Computed values

We ran r2SCAN+SOC on Sc2PSe (Pmmn, orthorhombic) (biaxially strained by +1.5% in the (001) plane) and found that its density of states N(E) averaged over approximately E_F ± 0.2 eV is 0.355 states/eV per atom.
When SnPdTe3Se (P3m1, trigonal) is calculated with DFT (LDA), the density of states N(E) averaged over approximately E_F ± 0.2 eV is 0.447 states/eV per atom.
We ran DFT-r2SCAN on SnSb3 (I4/mmm, tetragonal) and found that its density of states N(E) averaged over approximately E_F ± 0.2 eV is 0.454 states/eV per atom and its relative energy E_rel (reference: R-3m structure) is 34.68 meV atom⁻¹.
When CoGa2 (P4/mmm, tetragonal) is calculated with optB88-vdW, the density of states N(E) averaged over approximately E_F ± 0.2 eV is 0.584 states/eV per atom and the average Fermi velocity is 4.923 10⁵ m/s.
When SnGeCSi5 (P222, orthorhombic) (+3% axial strain in the [001] direction) is calculated with DFT-r2SCAN, the density of states N(E) averaged over approximately E_F ± 0.2 eV is 0.131 states/eV per atom, the strain energy E_s is 7.113 meV atom⁻¹ and the uniaxial stress (+ tensile, − compressive) is 4.034 GPa.
When CoAu5 (Cmmm, orthorhombic) (at the lattice parameters of CoPt5) is calculated with WC, the density of states N(E) averaged over approximately E_F ± 0.2 eV is 0.914 states/eV per atom, the spin polarization near the Fermi level is -69.14 % and the maximum local spin moment is 1.542 μ_B.
We ran DFT-PBEsol on ScAg5 (C2/m, monoclinic) (+2% (010) biaxial strain, out-of-plane dimension fixed) and found that its density of states N(E) averaged over approximately E_F ± 0.2 eV is 0.479 states/eV per atom, its strain energy E_s is 8.996 meV atom⁻¹ and its mean in-plane normal stress in the tension-positive convention is 3.930 GPa.
We ran DFT-HSE06 on B19 WIr (applied [001]–[100] shear of +1.12%) and found that its density of states N(E) averaged over approximately E_F ± 0.2 eV is 0.489 states/eV per atom and its average Fermi velocity is 6.433 10⁵ m/s.
When ScCoF6 (R-3, rhombohedral) is calculated with DFT-r2SCAN (remark: doubtful: the average over energy may be far from the value at the Fermi level itself, and can even change the other way), the density of states N(E) averaged over approximately E_F ± 0.2 eV is 0.657 states/eV per atom.
We ran DFT-HSE06 on Ti3Sn (Pm-3m) (+2.4% biaxial strain in the (110) plane, other dimensions held) and found that its density of states N(E) averaged over approximately E_F ± 0.2 eV is 0.871 states/eV per atom, its average Fermi velocity is 2.268 10⁵ m/s, its strain energy E_s is 18.73 meV atom⁻¹ and its mean in-plane normal stress in the tension-positive convention is 6.523 GPa.
When NaSnBi (P63mc, hexagonal) is calculated with DFT-r2SCAN, the density of states N(E) averaged over approximately E_F ± 0.2 eV is 0.082 states/eV per atom.
We ran DFT-HSE06 on Pt2CoAl2 (I4/mmm, tetragonal) (at the lattice parameters of Ru2CoAl2) and found that its density of states N(E) averaged over approximately E_F ± 0.2 eV is 0.268 states/eV per atom, its spin polarization near the Fermi level is -7.66 % and its maximum local spin moment is 2.422 μ_B.
When Ni6AlTe2 (I4mm, tetragonal) (-1.5% axial strain in the [001] direction) is calculated with DFT-r2SCAN, the density of states N(E) averaged over approximately E_F ± 0.2 eV is 0.597 states/eV per atom, the strain energy E_s is 0.670 meV atom⁻¹ and the uniaxial stress (+ tensile, − compressive) is -0.847 GPa.
When beta-MoB (Cmcm, orthorhombic) (+1% (100) biaxial strain, out-of-plane dimension fixed) is calculated with DFT-PBEsol, the density of states N(E) averaged over approximately E_F ± 0.2 eV is 0.463 states/eV per atom, the average Fermi velocity is 5.644 10⁵ m/s, the strain energy E_s is 4.816 meV atom⁻¹ and the mean in-plane normal stress in the tension-positive convention is 7.383 GPa.
We ran rMS-RPBEl on Sr3PtAl2InSi2 (Amm2, orthorhombic) and found that its density of states N(E) averaged over approximately E_F ± 0.2 eV is 0.417 states/eV per atom.
When AuCuZn2 (Pmmn, orthorhombic) is calculated with DFT-HSE06, the density of states N(E) averaged over approximately E_F ± 0.2 eV is 0.205 states/eV per atom.
We ran optPBE-vdW on CaMgSn2Al (I-4m2, tetragonal) and found that its density of states N(E) averaged over approximately E_F ± 0.2 eV is 0.338 states/eV per atom.
We ran DFT-PBEsol on Rh3Ni (P63/mmc, hexagonal) (remark: doubtful) and found that its density of states N(E) averaged over approximately E_F ± 0.2 eV is 1.438 states/eV per atom and its maximum local spin moment is 0.869 μ_B.
We ran LDA (VWN) on VZrS2Se2 (P-3m1, trigonal) (1 GPa) (remark: doubtful: the average over energy may be far from the value at the Fermi level itself, and can even change the other way) and found that its density of states N(E) averaged over approximately E_F ± 0.2 eV is 0.402 states/eV per atom and its spin polarization near the Fermi level is 23.31 %.
We ran M11-L on SrCaN4 (C2, monoclinic) (6 GPa) and found that its density of states N(E) averaged over approximately E_F ± 0.2 eV is 0.432 states/eV per atom.
When Ga3BN2P2 (P3m1, trigonal) is calculated with LAK, the density of states N(E) averaged over approximately E_F ± 0.2 eV is 0.039 states/eV per atom.
We ran DFT-HSE06 on PdAl (P213) and found that its density of states N(E) averaged over approximately E_F ± 0.2 eV is 0.215 states/eV per atom.
We ran DFT-r2SCAN on LuScSi (I4/mmm, tetragonal) and found that its density of states N(E) averaged over approximately E_F ± 0.2 eV is 1.004 states/eV per atom.
We ran WC on Hg3Ag (Pmm2, orthorhombic) (at the lattice parameters of Au3Ag) and found that its density of states N(E) averaged over approximately E_F ± 0.2 eV is 0.223 states/eV per atom.